{"formula": "a-Ge₁₉Se₄₇S₂₂Te₁₂", "xc": "r2SCAN+rVV10", "remark": "a learned potential made the glass", "mass per unit volume [g cm⁻³]": 3.99}
{"formula": "a-B₆₉N₅H₂₆ (1.470 g/cm3)", "xc": "r2SCAN+rVV10", "remark": "a learned potential made the glass", "Young's modulus (Y) [GPa]": 85.218, "average CN": 5.585, "mean bond distance [Å]": 1.772, "formation energy E_f [eV/atom]": 0.019, "pressure (p) [GPa]": -1.827}
{"formula": "amorphous 89Ta₂O₅-11Sc₂O₃ (mol%)", "xc": "r2SCAN+rVV10", "remark": "a learned potential made the glass", "high-frequency dielectric constant ε∞": 4.26, "zero-frequency dielectric constant": 19.0}
{"formula": "amorphous 71.8SnO₂-25Al₂O₃-3.2In₂O₃ (mol%)", "xc": "r2SCAN+rVV10", "remark": "a learned potential made the glass", "site-averaged Al Born charge [e]": 2.93, "site-averaged In Born charge [e]": 3.32, "site-averaged O Born charge [e]": -2.01, "site-averaged Sn Born charge [e]": 4.04}
{"formula": "amorphous Si3N4", "case": "Cr on Si's site, mean over sites", "xc": "HSE06", "remark": "this method failed its lab check in oxides; a learned potential made the glass; only 1 of 6 sites gave a value", "Anderson effective correlation energy U for the +1 charge state [eV]": 1.06}
{"formula": "a-Si₀.₇₈Zr₀.₂₂O₀.₃₄₈N₁.₁₀₁", "xc": "r2SCAN+rVV10", "remark": "a learned potential made the glass", "site-averaged N Born charge [e]": -2.60, "site-averaged O Born charge [e]": -2.22, "site-averaged Si Born charge [e]": 3.37, "site-averaged Zr Born charge [e]": 4.59}
{"formula": "a-Si₀.₇₄Mg₀.₂₆O₁.₃₅₃N₀.₂₅₈", "xc": "r²SCAN", "remark": "a learned potential made the glass", "zero-frequency dielectric constant": 6.137}
{"formula": "a-La₀.₅₅Al₀.₄₅O₀.₇₅N₀.₅", "xc": "r2SCAN with HSE06's shift", "remark": "a learned potential made the glass", "calculated Tauc gap energy ET [eV]": 3.322, "RI at 633 nm": 2.194}